{"formula": "Pb2ZrTiO6", "sg": "R3m", "case": "interstitial As", "xc": "DD-RSH-CAM", "remark": "a lower state may be missing; the guest may have taken a host atom's site; this method missed its lab check", "charge-state transition level (2+/3-) referenced to the VBM [eV]": 2.91, "charge-state transition level (2+/3-) under the CBM [eV]": 1.48}
{"formula": "gas-phase dissociation MeOCH2CH2OMe → CH2OMe + CH2OMe", "case": "parent molecule: 1,2-dimethoxyethane", "xc": "r2SCAN-D4//ωB97X-D3(BJ)", "remark": "not checked against measurements", "BDE(0 K) [eV]": 3.14}
{"formula": "reaction of IrF6 with CH3OH to form Ir(CH3O)F5 and HF in the gas phase", "xc": "ωB97X-D3(BJ)", "activation entropy at 298 K and 1 bar (from separated reactants, quartet path) [J/(mol K)]": -118.3, "zero-point contribution to the activation enthalpy (from separated reactants, quartet path) [kJ/mol]": -11.3}
{"formula": "gaseous Al(CH3O)I2", "case": "10 Pa in 100 Pa of N2", "xc": "unimolecular rate theory on ωB97M-V//PBE0-D3(BJ)", "remark": "this method missed its lab check on main-group rates", "log10 of the summed rate of all one-step unimolecular decomposition pathways in s⁻¹ at 100 °C": -13.1, "log10 of the summed rate of all one-step unimolecular decomposition pathways in s⁻¹ at 200 °C": -7.5, "log10 of the summed rate of all one-step unimolecular decomposition pathways in s⁻¹ at 300 °C": -3.9, "log10 of the summed rate of all one-step unimolecular decomposition pathways in s⁻¹ at 400 °C": -1.4, "temperature for a total one-step unimolecular decomposition rate of 0.01 s⁻¹ [°C]": 370}
{"formula": "tantalum nickel boride TaNiB", "sg": "No. 63", "case": "r2SCAN structure, axes c < a < b", "xc": "r2SCAN", "Sharvin conductance per unit area through the (001) plane [×10¹⁵ S/m²]": 0.500, "Sharvin conductance per unit area through the (100) plane [×10¹⁵ S/m²]": 0.562, "Sharvin conductance per unit area through the (010) plane [×10¹⁵ S/m²]": 0.237, "Sharvin conductance per unit area through the (110) plane [×10¹⁵ S/m²]": 0.552, "Sharvin conductance per unit area through the (101) plane [×10¹⁵ S/m²]": 0.534, "Sharvin conductance per unit area through the (011) plane [×10¹⁵ S/m²]": 0.489}
{"formula": "aqueous [BiF3(H2O)4]", "case": "capped trigonal prismatic, singlet", "xc": "B3LYP-D4/C-PCM with 12 explicit outer waters", "average bismuth–fluorine bond length [angstrom]": 2.243, "average Bi–OH₂ bond length [angstrom]": 2.625, "number of hydrogen bonds donated to outer-sphere water molecules": 8, "total number of HBs accepted from the outer solvating waters": 8}
{"formula": "a-InGaZnO4 (low density, 5.53 g/cc)", "case": "O atom (bonded to 3 In and 1 Zn at 1.96 to 2.28 Å), defect-free, quenched sample 2", "xc": "r2SCAN", "remark": "such values missed their lab check; a learned potential made the glass", "¹⁷O quadrupolar coupling constant C_Q [MHz]": 2.66, "EFG tensor asymmetry": 0.46}
{"formula": "4H-SiC", "sg": "No. 186", "case": "aluminum incorporated on the silicon sublattice (Al_Si), 4H polytype, charge 0, spin 1/2, on the hexagonal site of Si, about C1 symmetry, nucleus: Si with 4 C at 1.86 to 1.90 Å, 4.83 Å from the atom with the most spin", "xc": "PBEsol on HSE06 geometries", "remark": "the cell is far too small for this state; sensitive to the k-mesh", "net spin within the atom's Voronoi cell [electrons]": 0.005}
{"formula": "Hf", "sg": "No. 194", "case": "vacancy-trapped hydrogen, H next to 3 Hf", "xc": "r2SCAN", "ZPE-uncorrected E_bind(H_i–vacancy) with attraction taken as positive [eV]": 0.46, "E_b of interstitial H to the vacancy (with ZPE, E_b > 0 for attraction) [eV]": 0.50}
{"formula": "H-covered Si(001)-2×1", "case": "reaction SiHSiH3(g) + H* → SiH2(SiH3)* (insertion in a surface bond) at a surface Ge atom next to Si, 2.36 nm² cell", "xc": "rev-vdW-DF2//r2SCAN+rVV10", "remark": "not checked against measurements; a structure isn't fully relaxed", "reaction energy with the separated reactants as the zero of energy, to the product [eV]": -2.94}
{"formula": "gas-phase dissociative ionization e⁻ + GaMe2(dmae) → GaMe(dmae)⁺ + CH3 + 2 e⁻", "case": "dmae: 2-dimethylaminoethoxo", "xc": "B2GP-PLYP-D3(BJ)//ωB97X-D3(BJ)", "remark": "not checked against measurements", "reaction threshold energy from thermochemistry at 0 K [eV]": 8.31}
{"formula": "the gas-phase dissociation NbF2 → NbF + F", "xc": "PBE0-D3(BJ)//ωB97X-D3(BJ)", "remark": "not checked against measurements", "BDE(0 K) [eV]": 6.45}
{"formula": "gas-phase reaction MoOCl4 + Si(O)(OSiH3)2 → MoO(OSiCl(OSiH3)2)Cl3", "case": "second reactant: a molecular model of a silanone, which is an Si=O; surface modeled: silica", "xc": "ωB97X-D3(BJ)", "remark": "the new group bends back onto the metal, which a surface may not allow", "q(Mo) (Hirshfeld, product) [e]": 0.86, "Hirshfeld atomic charge of the silicon at the reaction centre in the product [e]": 0.55}
{"formula": "BP", "sg": "F-43m", "case": "perfect screw dislocation, Burgers vector 1/2⟨110⟩, line along ⟨110⟩, core structure: glide set, reconstructed with a double period, dipole array with cores 16 Å apart", "xc": "r2SCAN", "remark": "the same calculation in HSE06 missed its lab check", "E_HOMO − E_VBM(bulk), with bulk E_g = 1.42 eV [eV]": 0.16, "lowest empty electronic level referenced to the bulk E_v (E_g,bulk = 1.42 eV) [eV]": 1.11}
{"formula": "the gas-phase dissociative ionization e⁻ + Ta(NtBu)(OH) → Ta(OH) + NtBu⁺ (rearranged) + 2 e⁻", "xc": "ωB97M-V//ωB97X-D3(BJ)", "remark": "not checked against measurements; spin-contaminated", "reaction threshold energy from thermochemistry at 0 K [eV]": 11.96}
{"formula": "bare wurtzite ZnO(10-10) surface", "case": "surface Zn atom (bonded to 3 O, and to O of the adsorbate; 0.1 Å above the adsorbate-free surface's top heavy atom; one of 2 alike) beside the adsorbed product of the step MoO2Cl* → MoO2* + Cl* (earlier: MoO2Cl2 dissociates at its bond to Cl), coverage 0.75 per nm²", "xc": "r2SCAN ΔSCF on r2SCAN+rVV10 geometries", "remark": "its lab check passed, but had no case like this; its calibration, in a metal, may not carry over; the product may have lower forms", "BE(Zn 2p3/2) relative to E_vac of the surface prior to adsorption (single-line experimental calibration) [eV]": 1026.03}
{"formula": "tetragonal P42/nmc HfO2 with Sn substituting 25% of the cations", "case": "stress-free, one quasi-random Hf24Sn8O64 cell", "xc": "LDA", "remark": "not checked against measurements; the tetragonal cell is distorted, and is tetragonal only on average", "minimum pseudocubic lattice parameter [angstrom]": 5.012, "median of the three pseudocubic lattice parameters [angstrom]": 5.032, "largest pseudocubic lattice parameter [angstrom]": 5.191}
{"formula": "an isolated pair of neutral In and Sn atoms", "case": "lowest electronic state found, head-on collision, by centre-of-mass energy", "xc": "scalar-relativistic LDA", "remark": "not checked against measurements", "distance of closest approach r_0 at E = 1 eV [angstrom]": 2.039, "distance of closest approach r_0 at E = 3 eV [angstrom]": 1.929, "distance of closest approach r_0 at E = 10 eV [angstrom]": 1.731, "distance of closest approach r_0 at E = 30 eV [angstrom]": 1.498, "distance of closest approach r_0 at E = 100 eV [angstrom]": 1.229, "distance of closest approach r_0 at E = 300 eV [angstrom]": 0.983}
{"formula": "Li/P co-substituted wurtzite AlN with cation-site fractions of 4.17% Li and 4.17% P", "case": "stress-free, one quasi-random Al44Li2P2N48 cell", "xc": "r2SCAN+rVV10", "remark": "this method missed its lab check", "high-frequency dielectric constant perpendicular to the c axis": 4.22, "ε_∞,∥": 4.41}
{"formula": "(2×1)-reconstructed Si(100) surface with one Si–OH and one Si–H per dimer, all Si–OH on the same side of the row", "case": "Al atom (bonded to 3 C, and to O of the surface) of intact adsorbed AlMe3, coverage 0.85 per nm²", "xc": "r2SCAN on r2SCAN+rVV10 geometries", "remark": "at best metastable, as a reacted form is lower", "Bader atomic charge q(Al) in the electronic ground state [e]": 2.32, "Bader charge on Al in the core-hole state, including the charge of the hole [e]": 2.42, "Bader electrons gained by the adsorbate upon core-hole creation (overestimates the charge transfer)": 0.14}
{"formula": "monoclinic HfO2", "sg": "P21/c", "case": "Sn on Hf's site, net spin 1 μB at charge +1 and 0 μB at charge 0", "xc": "DD-r2SCAN", "remark": "the host itself traps this carrier about as well", "charge-state transition level (+/0) referenced to the VBM [eV]": 0.65, "charge-state transition level (+/0) under the CBM [eV]": 5.93}
{"formula": "AlN", "sg": "P63mc", "case": "ordered alloy with P on 1 of 8 N sites, wurtzite structure, neutral Al8N7P cell of symmetry P3m1, in tension along [0001], other stresses relaxed", "xc": "r2SCAN", "transverse strain along [2-1-10] at 1% tensile strain [%]": -0.2, "transverse strain along [2-1-10] at 2.5% tensile strain [%]": -0.5, "transverse strain along [2-1-10] at 5% tensile strain [%]": -0.8, "transverse strain along [2-1-10] at 7.5% tensile strain [%]": -1.1, "transverse strain along [2-1-10] at 10% tensile strain [%]": -1.4, "transverse strain along [2-1-10] at 11.2% tensile strain [%]": -1.5}
{"formula": "amorphous In-Zn oxide (In:Zn = 5:1)", "case": "O atom (bonded to 4 In; 3.97 Å from the defect) (the higher in shift of 2 such) at an O vacancy (charge +2; the missing O was bonded to 4 In; nearest metals In at 2.1 Å, In at 2.2 Å, In at 2.3 Å, In at 2.3 Å and In at 3.4 Å)", "xc": "r2SCAN", "remark": "not checked against measurements; a learned potential made the glass; includes a lasting rearrangement of the glass; without the cell's charged background, about 0.2 eV higher per unit of positive charge; with the core hole its sign may differ", "initial-state O 1s core-level binding energy shift relative to the O average in the defect-free film [eV]": 0.41, "initial-state O 1s core-level shift (CLS) from the same atom's binding energy in the pristine structure [eV]": -0.10}
{"formula": "amorphous Si28B6P4O75 (BPSG, 3 B : 2 P : 14 Si)", "case": "reaction P=O + NH3 → P(NH2)-OH of one molecule with one P=O bond, at one 1.45 Å bond picked as typical, with the attacked P bonded to O at 1.45, O at 1.57, O at 1.57 and O at 1.60 Å, and the double bond's O to 1 P", "xc": "transition-state theory on r2SCAN+rVV10", "remark": "not checked against measurements; the glass is a bond-switching model; other bonds change too; includes the molecule's move from another atom, where it may react more easily; no tunnelling or back reaction", "log10 of the frequency factor in s⁻¹ at 25 °C, zero-point term included": 15.3, "log₁₀ k (k in s⁻¹, from the reactant complex, 400 °C)": 5.3, "log10 of the frequency factor in s⁻¹ at 400 °C, zero-point term included": 14.1, "log₁₀ k (k in s⁻¹, from the reactant complex, 900 °C)": 8.7, "log10 of the frequency factor in s⁻¹ at 900 °C, zero-point term included": 13.8}
{"formula": "gas-phase dissociative ionization e⁻ + GeMe3(NHMe) → GeMe3⁺ + NHMe + 2 e⁻", "xc": "PBE0-D3(BJ)//ωB97X-D3(BJ)", "remark": "not checked against measurements", "reaction threshold energy from thermochemistry at 0 K [eV]": 9.60}
{"formula": "Ti(HBr)(NH)Br2 adsorbed on the N/Ti-terminated TiN(100) surface", "xc": "rev-vdW-DF2", "remark": "some starts fell apart, so it may be short-lived", "d_min(Ti–N), adsorbate Ti to surface N [angstrom]": 1.97, "minimum Ti-Ti bond length between adsorbate and surface [angstrom]": 2.80, "d_min(Br–Ti), adsorbate Br to surface Ti [angstrom]": 2.76, "d_min(N–Ti), adsorbate N to surface Ti [angstrom]": 2.05, "r_max(Ti–Br), adsorbate-internal bonds [angstrom]": 2.96, "internal Br-H bond length of the adsorbate [angstrom]": 1.57}
{"formula": "adsorbed layer of H atoms on Al/Ni-terminated NiAl(110)", "case": "0.94 nm² cell", "xc": "rev-vdW-DF2", "remark": "the surface itself rearranges", "Φ at 21.3 adsorbates per nm² [eV]": 4.57, "average QTAIM (Bader) charge per adsorbate at 21.3 nm⁻² [e]": -0.51, "Φ at 23.4 adsorbates per nm² [eV]": 4.74, "average QTAIM (Bader) charge per adsorbate at 23.4 nm⁻² [e]": -0.52}
{"formula": "NbAl3 intermetallic", "sg": "No. 139", "case": "migration of the hydrogen interstitial", "xc": "r2SCAN", "remark": "not checked against measurements", "classical energy barrier to three-dimensional migration (no ZPE) [eV]": 1.03, "activation barrier for 3D migration including zero-point vibrational energy [eV]": 1.02}
{"formula": "gaseous FeO(OH)⁻", "case": "anion of: hydroxooxoiron", "xc": "ωB97M-V//ωB97X-D3(BJ)", "ground-state 2S + 1 value": 5}
{"formula": "reaction Ru(Cp)* + H* → Ru* + CpH* on Ru(10-11)", "xc": "optB88-vdW//rev-vdW-DF2", "remark": "this method puts whole depositions too far uphill", "surface reaction energy ΔE, each adsorbate in its own cell [eV]": 0.58}
{"formula": "vacuum-separated Hf0.5Zr0.5O2 (111) slab containing 5 cation layers and constructed from the monoclinic structure (space group P21/c)", "case": "Hf and Zr in alternate planes, 1×2 cell, bare", "xc": "r2SCAN+rVV10", "remark": "not checked against measurements", "surface excess stress parallel to the cell edge of length 7.29 Å (positive values indicate tension) [N/m]": 4.62, "in-plane surface stress normal to the 7.29 Å lattice vector (positive = tensile) [N/m]": 1.92, "magnitude of the surface stress f_xy (x along the 7.29 Å cell edge) [N/m]": 1.40}
{"formula": "antiparallel 2L HfS2 at the AbC AcB → AbC BaC sliding midpoint", "case": "under a vertical pressure of 2 GPa, sites lettered from the bottom, anions in capitals", "xc": "LDA", "remark": "not checked against measurements", "energy (enthalpy) with respect to AbC AcB stacking [meV per unit cell]": 21.17, "interlayer distance between facing atomic planes [angstrom]": 2.767}